Simulation summary

According to DFT (r2SCAN), BaCuSi2P3 (P21/m) has a density of 3.80 g/cm³, an energy above competing phases of 9 meV/atom and a cohesive energy of 4.22 eV/atom.
According to DFT (r2SCAN), NaRh2NbO6 (sodium rhodium niobium oxide) (C2/m) has a density of 5.17 g/cm³, an energy above competing phases of 120 meV/atom and a cohesive energy of 5.24 eV/atom.
At the r2SCAN+rVV10 level, ZnAu2Br3Cl (Ima2) shows a density of 6.30 g/cm³ and a cohesive energy of 2.67 eV/atom.
At the DFT (r2SCAN) level, Tl2CaZrS4 (thallium calcium zirconium sulfide) (C2/c) shows a density of 5.53 g/cm³, an energy above competing phases of 4 meV/atom and a cohesive energy of 4.47 eV/atom.
According to r2SCAN+rVV10, Pb2GeS4 (P21) has a density of 5.80 g/cm³, an energy above competing phases of 7 meV/atom and a cohesive energy of 3.80 eV/atom.
At the r2SCAN+rVV10 level, intermetallic BaMg2PbSn (P4/nmm) shows a density of 5.76 g/cm³, an energy above competing phases of -7 meV/atom, a cohesive energy of 3.05 eV/atom and a states at Fermi level of 0.22 per eV per atom.
According to DFT (r2SCAN), PtCu2Au7AlO2 (P3m1) has a density of 15.37 g/cm³, an energy above competing phases of 40 meV/atom, a cohesive energy of 4.28 eV/atom and a states at Fermi level of 0.24 per eV per atom.
At the r2SCAN+rVV10 level, RbSnCl3 (rubidium tin chloride) (P21/m) shows a density of 3.28 g/cm³, an energy above competing phases of 12 meV/atom and a cohesive energy of 3.33 eV/atom.